DFT results

With DFT (r2SCAN), we obtain for Ca2CuAuAs2 (space group P-6m2) a bulk elastic modulus of 69 GPa.
With hybrid DFT (HSE06), we obtain for RaSeCl (space group Immm) a theoretical electronic band gap of 2.2 eV.
Calculations on Ca₆Ag₂Ga (space group Fmmm) with DFT (r2SCAN) yield an intraband plasma frequency of 2.99 eV, an rms Fermi velocity ⟨v_F²⟩^(1/2) of 4.49 ×10⁵ m/s, a resistivity–mean free path product (ρλ) of 26.7 ×10⁻¹⁶ Ω m², a smallest principal plasma frequency of 2.28 eV, an ωp,max of 4.04 eV and a resistivity scaling figure of merit ρλ for the best axis of 16.0 ×10⁻¹⁶ Ω m².
Calculations on YbTaF7 (space group P21/m) with DFT (r2SCAN) yield a V/N of 12 Å^3/atom.
Calculations on SrPbCr₂O₈ (space group P3̄m1) with DFT (r2SCAN) yield an energy offset between the first and second valence bands of 0.58 eV.
Calculations on TaVCr (space group Imma) with DFT (r2SCAN) yield a V/N of 14 Å^3/atom.
With DFT (r2SCAN), we obtain for FeRh₆Al (space group C2/m) a stiffness coefficient c11 of 401 GPa, a stiffness coefficient c12 of 188 GPa, a stiffness coefficient c13 of 139 GPa, a stiffness coefficient c22 of 332 GPa, a stiffness coefficient c23 of 204 GPa and a stiffness coefficient c33 of 382 GPa.
With hybrid DFT (HSE06), we obtain for K₈P₂Po (space group Immm) a theoretical Eg (direct) of 1.09 eV, a theoretical band gap with SOC of 1.04 eV and a theoretical smallest direct gap including spin–orbit coupling (SOC) of 1.08 eV.
With DFT (r2SCAN), we obtain for Pd2InAl (space group P21) a number of 4d electrons per palladium atom in filled states of 9.3, an occupied Pd 4d band centre relative to EF of -3.39 eV, a number of 5s electrons per indium atom in filled states of 1.0, an occupied In 5s band centre relative to EF of -6.32 eV, a number of 5p electrons per indium atom in filled states of 2.1 and an occupied In 5p band centre relative to EF of -3.72 eV.
With DFT (r2SCAN), we obtain for Cr₃B₄ (space group Immm) a D(EF) of 0.44 per eV per atom.
Calculations on LaMgPtAl (space group Cmc2₁) with DFT (r2SCAN) yield a number of 5d electrons per lanthanum atom in filled states of 2.4, an occupied La 5d band centre relative to EF of -2.48 eV, a number of 4f electrons per lanthanum atom in filled states of 0.2, an occupied La 4f band centre relative to EF of -1.95 eV, a number of 5d electrons per platinum atom in filled states of 9.1 and an occupied Pt 5d band centre relative to EF of -3.83 eV.
With r²SCAN+U, we obtain for Ce₃WO₆Cl₃ (space group P6₃/m) an in-plane electron effective mass m*ab of 24 m0 and an electron effective mass along [001] of 2.5 m0.